At the HSE06 hybrid DFT level, a complex of the Ga vacancy and Ga-site Ge (V_Ga–Ge_Ga) in alpha-GaN (charge +1, spin 3/2, about C1 symmetry, nucleus: Ga with 4 N at 1.92 to 1.97 Å, 4.77 Å from the atom with the most spin) (remark: the ground state is unsure; the isotropic part lacks core polarization) shows a principal ⁶⁹Ga hyperfine value (smallest in size) of -33.8 MHz, a principal ⁶⁹Ga hyperfine value (middle in size) of -34.5 MHz and a principal ⁶⁹Ga hyperfine value (largest in size) of -34.8 MHz.
According to HSE06 hybrid DFT, the O self-interstitial (O_i) in GaInO4Zn (P2/m) (Ga and Zn ordered in rows, charge -1, spin 1/2, about Cs symmetry, nucleus: Ga with 5 O at 1.82 to 2.09 Å, 3.35 Å from the atom with the most spin) (remark: this charge is never the stable one; the state is in doubt; the isotropic part lacks core polarization) has a principal ⁶⁹Ga hyperfine value (smallest in size) of -54.6 MHz, a principal ⁶⁹Ga hyperfine value (middle in size) of -62.3 MHz and a principal ⁶⁹Ga hyperfine value (largest in size) of -62.9 MHz.
At the HSE06 hybrid DFT level, C on O's site next to a vacancy of O in β-Ga2O3 (C2/m) (charge +1, spin 1/2, on the O site with 3 Ga at a mean 1.91 Å and the O site with 4 Ga at a mean 2.01 Å, about Cs symmetry, nucleus: Ga with 4 O at 1.82 to 1.86 Å, 4.47 Å from the atom with the most spin, mean of 2 alike) (remark: this charge is never the stable one; the isotropic part lacks core polarization) shows a principal ⁶⁹Ga hyperfine value (smallest in size) of 19.6 MHz, a principal ⁶⁹Ga hyperfine value (middle in size) of 19.8 MHz and a principal ⁶⁹Ga hyperfine value (largest in size) of 24.5 MHz.
At the HSE06 hybrid DFT level, a complex of a H interstitial and the Ga vacancy (H_i–V_Ga) in zincblende AsGa (F-43m) (charge 0, spin 1, about Cs symmetry, nucleus: Ga with 4 As at 2.45 to 2.47 Å, 2.45 Å from the atom with the most spin, mean of 2 alike) (remark: the ground state is unsure; rough, as it's sensitive to the k-mesh; the isotropic part lacks core polarization) shows a principal ⁶⁹Ga hyperfine value (smallest in size) of -14.3 MHz, a principal ⁶⁹Ga hyperfine value (middle in size) of -23.7 MHz and a principal ⁶⁹Ga hyperfine value (largest in size) of -25.3 MHz.